Simulation summary

beryllium phosphide (P42/nmc) by r2SCAN meta-GGA (remark: without LO-TO splitting) -> highest-frequency Γ mode without LO–TO splitting 655 1/cm
ZrHg3Se2Cl6 (P21/c) by r2SCAN+rVV10 -> maximum phonon frequency 333 1/cm, maximum longitudinal phonon frequency at the Gamma point 333 1/cm, DOS-weighted average phonon frequency ω_av 137 1/cm, Θ_D from the first moment of the phonon DOS 264 K, widest phononic band gap 30 1/cm, E_ZPE 25.6 meV atom⁻¹
MnMgN2 (R-3m) by r2SCAN and HSE06 -> ε(0) 24
MgB12C2 (Imma), at 600 K by r2SCAN meta-GGA -> frequency at 50% cumulative lattice thermal conductivity for 100 nm grains 285 1/cm, frequency at 90% cumulative lattice thermal conductivity for 100 nm grains 617 1/cm
Ta4Li2O11 (R-3c), free holes by HSE06 + spin-orbit coupling -> Seebeck coefficient S at room temperature and doping concentration 1e+18 cm⁻³ 570 uV/K, Seebeck coefficient S at room temperature and doping concentration 1e+19 cm⁻³ 374 uV/K, Seebeck coefficient S at room temperature and doping concentration 1e+20 cm⁻³ 201 uV/K, Seebeck coefficient S at room temperature and doping concentration 1e+21 cm⁻³ 94 uV/K
ordered Mg0.4Zn0.6Se0.2S0.8 (I-4m2) by r2SCAN meta-GGA -> average second-order on-site IFC of Mg atoms 115 N/m, average second-order on-site IFC of Zn atoms 104 N/m, average second-order on-site IFC of Se atoms 124 N/m, average second-order on-site IFC of S atoms 142 N/m
PdSrGe3 (I4mm) by r2SCAN meta-GGA -> ω_p 5.2 eV, v_F,rms 0.82 ×10⁶ m/s, spin-summed density of states at the Fermi energy 0.32 per eV per atom, electron–phonon mass-enhancement parameter λ 0.51, electron–phonon transport coupling constant λ_tr 0.50, phonon energy at 50% of the integrated transport EPC strength λ_tr 13 meV
ThFeH6 (R-3m) by r2SCAN meta-GGA (remark: has imaginary modes; without LO-TO splitting) -> highest-frequency Γ mode without LO–TO splitting 1936 1/cm